DFT results

NiSc₂Li (P4/mmm, no. 123) was studied in PET-OMat-S (machine-learned potential), where its volume equals 18.9 Å³/atom.
Ta₈Ti (I4/mmm, no. 139) was studied in PET-MAD-S 1.6 (machine-learned potential) (remark: without LO-TO splitting), where its highest zone-center phonon equals 195 cm-1.
Within HSEsol, Pt substituting for Ir (site 2 of 2) in WFeIr6 (P4/mmm) (1 in 24) is found to have a density of states within about 0.4 eV of the Fermi level of 0.391 states/eV per atom, a net spin moment of the cell of 0.000 μB and a largest spin moment on one atom of 3.733 μB.
Within WC, Au₂ScMg (Fm3̄m, no. 225) is found to have a density of states within about 0.4 eV of the Fermi level of 0.530 states/eV per atom.
Within BEEF-vdW, zinc substituting for platinum in AuPt₂Cr (P4/mmm, no. 123) (site fraction 1/16) (remark: doubtful: it includes the strain energy of another functional's geometry) is found to have a substitution energy of -0.37 eV.
A neutral Pd vacancy (next to 4 La and 8 Pd) in LaPd6Bi (P4/mmm) (32-atom cell, from the pure elements) was studied in PET-OMAD-S (machine-learned potential), where its formation energy equals 0.40 eV.
gahnite (Al₂ZnO₄) was studied in r2SCAN+D3(BJ)-ATM, where its computed widest gap near the Fermi level equals 4.815 eV and its computed gap between filled and empty levels equals 4.815 eV.
Within SOGGA11, a neutral Hf-on-Sb antisite in HfZrSbAs (P-3m1) (32-atom cell, from the pure elements) (remark: doubtful: it includes the strain energy of another functional's geometry) is found to have a formation energy of 4.81 eV.